Simulation summary

Calculations on monoclinic Ag3PoF7 (space group Cm) with r2SCAN shifted to the HSE06 gap yield a refractive index at long wavelengths of 1.77, an electronic permittivity of 3.13, a refractive index at 589 nm of 1.81, a birefringence at long wavelengths of 0.035, a birefringence at 589 nm of 0.044 and a Abbe number of 27. Calculations on orthorhombic YMgAl4 intermetallic (space group Immm) with r2SCAN meta-GGA yield an elastic constant (C44) of 50.8 GPa, an elastic constant (C55) of 58.3 GPa and an elastic constant (C66) of 63.3 GPa. With r2SCAN meta-GGA, we obtain for tetragonal Sc5ZrAu4 intermetallic (space group P4/mmm) a wavelength (dip in reflectance) of 430 nm and a reflectance (dip in reflectance) of 33 %. Calculations on monoclinic TiV5C6 (titanium vanadium carbide) (space group C2/m) with r2SCAN meta-GGA yield a states at the Fermi level per eV per atom of its element (Ti 3d) of 0.40, a states at the Fermi level per eV per atom of its element (V 3d) of 0.95 and a states at the Fermi level per eV per atom of its element (C 2p) of 0.14. Calculations on monoclinic RbO3 (rubidium oxide) (space group P21/c) with r2SCAN meta-GGA yield a hole mass (along b) of 9.5 m_e, a hole mass (at 6° from c) of 10 m_e and a hole mass (at 6° from the normal to the bc plane) of 43 m_e. Calculations on SrInAlF6 (space group P312) with r2SCAN meta-GGA yield a calculated least direct gap of 4.46 eV. With r2SCAN meta-GGA, we obtain for cubic MnS2 (manganese sulfide) (space group Fd-3m) an interband ε2 (3 eV) of 11 and an interband ε2 (5 eV) of 5.7. Calculations on orthorhombic ScAg6Al6 intermetallic (space group Immm) with r2SCAN meta-GGA yield an electrons per atom (filled shells, Sc 3d) of 1.9, a band centre from the Fermi level (filled shells, Sc 3d) of -1.77 eV, an electrons per atom (filled shells, Ag 4d) of 9.8, a band centre from the Fermi level (filled shells, Ag 4d) of -5.86 eV, an electrons per atom (filled shells, Al 3p) of 2.6 and a band centre from the Fermi level (filled shells, Al 3p) of -4.20 eV. With r2SCAN meta-GGA, we obtain for orthorhombic Mn2Pd8P (manganese palladium phosphide) (space group Immm) a field gradient Vzz (Mn) of -1.03 ×10²¹ V/m², a field gradient's asymmetry (Mn) of 0.24, a quadrupole coupling size (Mn) of 8.19 MHz, a highest NQR line (Mn) of 2.43 MHz, a field gradient Vzz (P) of 5.43 ×10²¹ V/m² and a field gradient's asymmetry (P) of 0.41. With r2SCAN meta-GGA, we obtain for tetragonal ordered In0.5Ga4.5Sn (space group P4/mmm) a colour CIELAB (L*) of 96, a colour CIELAB (a*) of 0.00, a colour CIELAB (b*) of 1 and a colour CIELAB (C*) of 1. Calculations on hexagonal Zr6SiBi2 (space group P-62m) with r2SCAN meta-GGA yield an interband ε2 (3 eV) of 13 and an interband ε2 (5 eV) of 8.5. With r2SCAN meta-GGA, we obtain for orthorhombic Sr2Au3P (strontium gold phosphide) (space group Pmm2) a states at the Fermi level per eV per atom of its element (Sr 4d) of 0.31, a states at the Fermi level per eV per atom of its element (Au 5d) of 0.049 and a states at the Fermi level per eV per atom of its element (P 3p) of 0.23.